Computed values

[DFT-r2SCAN] ZnCuNiY (R3m), (11-20)-oriented surface, 8.3 Å thin film: nearest-neighbor distance averaged over all atoms = 2.483 Å, z_max − z_min of the slab's atomic positions = 6.235 Å, closest atom–atom distance = 2.353 Å
[DFT-r2SCAN] Ga₂CuSc (Cmcm), (010)-oriented surface, 9.6 Å thin film: nearest-neighbor distance averaged over all atoms = 2.570 Å, z_max − z_min of the slab's atomic positions = 7.786 Å, closest atom–atom distance = 2.510 Å
[DFT-HSE06] VAgK₂S₄ (Fddd), (010)-oriented surface, 12.8 Å thin film: nearest-neighbor distance averaged over all atoms = 2.442 Å, z_max − z_min of the slab's atomic positions = 11.94 Å, closest atom–atom distance = 2.129 Å
[DFT-HSE06] Sr2MgSb2 (Cmc21), (110) surface, 9.2 Å film: nearest-neighbor distance averaged over all atoms = 2.959 Å, z_max − z_min of the slab's atomic positions = 8.600 Å, closest atom–atom distance = 2.759 Å
[DFT-r2SCAN] GaAgSr₂ (Amm2), (010)-oriented surface, 4.5 Å thin film: nearest-neighbor distance averaged over all atoms = 2.881 Å, z_max − z_min of the slab's atomic positions = 3.092 Å, closest atom–atom distance = 2.589 Å
[DFT-r2SCAN] Ga₃InAsSb₃ (Cm), (010)-oriented surface, 8.3 Å thin film: nearest-neighbor distance averaged over all atoms = 2.714 Å, z_max − z_min of the slab's atomic positions = 6.272 Å, closest atom–atom distance = 2.531 Å
[r²SCAN+D3(BJ)] Sn3Se2S4 (P-1), sheet, 1 layer: nearest-neighbor distance averaged over all atoms = 2.595 Å, thickness t measured between outermost atomic centres = 3.220 Å, a-axis lattice constant = 6.426 Å, b-axis lattice constant = 11.13 Å
[DFT-r2SCAN] HfZr2NbN4 (R-3m), (11-20) surface, 8.0 Å film: nearest-neighbor distance averaged over all atoms = 2.151 Å, z_max − z_min of the slab's atomic positions = 6.385 Å, closest atom–atom distance = 2.091 Å